First-principles data

At the HISS level, monoclinic NbV6Mo2 (#12) shows a computed band gap of 0.00 eV. At the DFT-r2SCAN level, Mg2HfTi3O10 (Cm) shows a computed band gap of 3.39 eV. According to PBEsol+DMFT, hexagonal TaVB4 (#191) has a computed band gap of 0.00 eV. At the DFT-PBEsol level, Cu5Al2 (R-3m) shows a computed band gap of 0.00 eV. According to DFT-HSE06, the (110) surface of GdPd2In (Fm-3m) (7.1 Å film) has a computed band gap of 0.00 eV. At the DFT-HSE06 level, the (10-10) face of trigonal WTi2O6 (#162) (4.3 Å thick) (remark: doubtful) shows a computed band gap of 0.22 eV. At the DFT-PBEsol level, trigonal TiPt3Si6 (#156) shows a computed band gap of 0.00 eV. According to DFT-r2SCAN, monoclinic Pb2GeTe2Se (#15) has a computed band gap of 0.70 eV.